DFT results

hybrid DFT (HSE06) gives Sn on Al's site in α-Al2O3 [R-3c] (charge 0, spin 1/2, about C3 symmetry, nucleus: Al with 6 O at 1.85 to 1.97 Å, 3.67 Å from the atom with the most spin, mean of 3 alike) (remark: this charge is never the stable one) a quadrupole coupling eQVzz/h of ²⁷Al of 2.29 MHz, a field-gradient asymmetry η of 0.51 and a net spin on the atom (in its Voronoi cell) of 0.001 electrons.
r²SCAN on HSE06 geometries gives Va$_{Al}$–H$_{i}$ in 2H-AlN (charge 0, spin 1, about Cs symmetry, nucleus: Al with 4 N at 1.87 to 1.89 Å, 1.89 Å from the atom with the most spin, mean of 2 alike) a quadrupole coupling eQVzz/h of ²⁷Al of 3.42 MHz and a net spin on the atom (in its Voronoi cell) of 0.001 electrons.